Q: What does r²SCAN give for TbPd2Si2 (space group I4/mmm, no. 139)?
A: The mean Bader charge (Tb) is 1.67 e, the mean Bader charge (Pd) is -0.83 e and the mean Bader charge (Si) is -0.01 e.

Task: estimate the r²SCAN result for Ag2TaNbO6 (space group P2_12_12, no. 18).
Answer: mean Bader charge (Ag) 0.72 e, mean Bader charge (Ta) 3.03 e, mean Bader charge (Nb) 2.90 e and mean Bader charge (O) -1.23 e

Task: estimate the r²SCAN result for Ba3InNb2O9 (space group P-3m1, no. 164).
Answer: mean Bader charge (Ba) 1.58 e, mean Bader charge (In) 1.98 e, mean Bader charge (Nb) 2.66 e and mean Bader charge (O) -1.34 e

Task: estimate the r2SCAN+rVV10 result for CmBr2Cl (space group Pm, no. 6).
Answer: mean Bader charge (Cm) 2.00 e, mean Bader charge (Br) -0.64 e and mean Bader charge (Cl) -0.71 e

Q: What does r²SCAN give for SrAu2In6 (space group P4/mmm)?
A: The mean Bader charge (Sr) is 1.48 e, the mean Bader charge (Au) is -1.01 e and the mean Bader charge (In) is 0.09 e.

Task: estimate the r²SCAN result for SrCuZn (space group C2/m, no. 12).
Answer: mean Bader charge (Sr) 1.28 e, mean Bader charge (Cu) -0.77 e and mean Bader charge (Zn) -0.51 e

Task: estimate the r2SCAN+rVV10 result for Ba2Au5Bi3 (space group Ibam).
Answer: mean Bader charge (Ba) 1.36 e, mean Bader charge (Au) -0.64 e and mean Bader charge (Bi) 0.16 e

Task: estimate the r²SCAN result for Sc2FeRu3 (space group R-3m).
Answer: mean Bader charge (Sc) 1.56 e, mean Bader charge (Fe) -0.04 e and mean Bader charge (Ru) -1.03 e

Task: estimate the r²SCAN result for Nb2As (space group Pnma).
Answer: mean Bader charge (Nb) 0.72 e and mean Bader charge (As) -1.43 e

Q: What does r²SCAN give for ScMg5Rh6 (space group Cmmm, no. 65)?
A: The mean Bader charge (Sc) is 1.55 e, the mean Bader charge (Mg) is 1.58 e and the mean Bader charge (Rh) is -1.58 e.

Q: What does r²SCAN give for Ba2Zn2In (space group Immm)?
A: The mean Bader charge (Ba) is 1.09 e, the mean Bader charge (Zn) is -0.66 e and the mean Bader charge (In) is -0.87 e.

Task: estimate the r²SCAN result for Sr3Zn3Bi (space group P63/m).
Answer: mean Bader charge (Sr) 1.33 e, mean Bader charge (Zn) -0.63 e and mean Bader charge (Bi) -2.10 e

Q: What does r²SCAN give for RhPt2Ag (space group P4/mmm, no. 123)?
A: The mean Bader charge (Rh) is 0.27 e, the mean Bader charge (Pt) is -0.25 e and the mean Bader charge (Ag) is 0.22 e.

Task: estimate the r²SCAN result for Cu6ZnGa2 (space group C2/m, no. 12).
Answer: mean Bader charge (Cu) -0.09 e, mean Bader charge (Zn) 0.17 e and mean Bader charge (Ga) 0.18 e

Task: estimate the r²SCAN result for Ti4Au2Ga5 (space group P2/m, no. 10).
Answer: mean Bader charge (Ti) 1.18 e, mean Bader charge (Au) -1.14 e and mean Bader charge (Ga) -0.49 e

Task: estimate the r2SCAN+rVV10 result for C4H12Cl2PdS2 (space group P2_1/c, no. 14).
Answer: mean Bader charge (Pd) 0.50 e, mean Bader charge (C) -0.16 e, mean Bader charge (H) 0.09 e, mean Bader charge (S) 0.12 e and mean Bader charge (Cl) -0.55 e

Q: What does r²SCAN give for Ca6Zn16N (space group Im-3m, no. 229)?
A: The mean Bader charge (Ca) is 1.34 e, the mean Bader charge (Zn) is -0.38 e and the mean Bader charge (N) is -2.03 e.

Q: What does r²SCAN give for YFe2GaC (space group Cmcm)?
A: The mean Bader charge (Y) is 1.82 e, the mean Bader charge (Fe) is 0.13 e, the mean Bader charge (Ga) is -0.52 e and the mean Bader charge (C) is -1.57 e.

Task: estimate the r2SCAN+U result for InVSbO6 (space group C2/c, no. 15).
Answer: mean Bader charge (In) 2.07 e, mean Bader charge (V) 2.24 e, mean Bader charge (Sb) 3.07 e and mean Bader charge (O) -1.23 e

Q: What does r²SCAN give for CoCuAs (space group P4/nmm)?
A: The mean Bader charge (Co) is 0.10 e, the mean Bader charge (Cu) is 0.28 e and the mean Bader charge (As) is -0.38 e.

Q: What does r2SCAN+rVV10 give for C14H10Au2CuN6 (space group P2_1/c, no. 14)?
A: The mean Bader charge (Cu) is 1.24 e, the mean Bader charge (Au) is 0.31 e, the mean Bader charge (C) is 0.39 e, the mean Bader charge (N) is -1.38 e and the mean Bader charge (H) is 0.10 e.

Task: estimate the r²SCAN result for Ag3Cl2F (space group I4/mmm, no. 139).
Answer: mean Bader charge (Ag) 0.66 e, mean Bader charge (Cl) -0.59 e and mean Bader charge (F) -0.78 e

Q: What does r²SCAN give for Ag2AuSn4 (space group C2/m)?
A: The mean Bader charge (Ag) is -0.20 e, the mean Bader charge (Au) is -0.86 e and the mean Bader charge (Sn) is 0.32 e.

Task: estimate the r²SCAN result for Na2TlInF6 (space group R3).
Answer: mean Bader charge (Na) 0.91 e, mean Bader charge (Tl) 0.88 e, mean Bader charge (In) 2.17 e and mean Bader charge (F) -0.81 e

Q: What does r2SCAN+rVV10 give for Sr2PtGa (space group R3m, no. 160)?
A: The mean Bader charge (Sr) is 0.99 e, the mean Bader charge (Pt) is -1.80 e and the mean Bader charge (Ga) is -0.18 e.

Task: estimate the r²SCAN result for ScNb3Fe8 (space group R3m, no. 160).
Answer: mean Bader charge (Sc) 1.49 e, mean Bader charge (Nb) 0.78 e and mean Bader charge (Fe) -0.48 e

Q: What does r2SCAN+U give for Bi2NiTiO6 (space group P21/c)?
A: The mean Bader charge (Bi) is 1.98 e, the mean Bader charge (Ni) is 1.34 e, the mean Bader charge (Ti) is 2.35 e and the mean Bader charge (O) is -1.28 e.

Q: What does r²SCAN give for Sc8IrCu2 (space group C2/m, no. 12)?
A: The mean Bader charge (Sc) is 1.24 e, the mean Bader charge (Ir) is -3.97 e and the mean Bader charge (Cu) is -2.96 e.

Task: estimate the r²SCAN result for NaBrF2 (space group P6_3/mmc, no. 194).
Answer: mean Bader charge (Na) 0.92 e, mean Bader charge (Br) 0.43 e and mean Bader charge (F) -0.67 e

Task: estimate the r2SCAN+rVV10 result for K4AsBr (space group I4_1/amd, no. 141).
Answer: mean Bader charge (K) 0.74 e, mean Bader charge (As) -2.06 e and mean Bader charge (Br) -0.90 e

Task: estimate the r2SCAN+rVV10 result for BiNi2Te3 (space group C2/m).
Answer: mean Bader charge (Bi) 0.46 e, mean Bader charge (Ni) -0.04 e and mean Bader charge (Te) -0.13 e

Q: What does r²SCAN give for Ti6Mn5Rh (space group Immm, no. 71)?
A: The mean Bader charge (Ti) is 1.18 e, the mean Bader charge (Mn) is -1.03 e and the mean Bader charge (Rh) is -1.90 e.